Computed values

r2SCAN predicts that NaMn₃AlO₈ in R-3m has a bulk modulus of 135 GPa, a shear modulus of 93 GPa and a Young's modulus of 227 GPa.